Simulation summary

V2AlC (P63/mmc), Ni migration by the interstitial mechanism by r2SCAN meta-GGA → magnetic moment of Ni in the lowest-energy state 0 μ_B, ground-state relaxation volume 10.4 Å^3, shortest Ni–Al interatomic distance in the most stable configuration 2.10 Å, shortest Ni–V interatomic distance in the most stable configuration 2.69 Å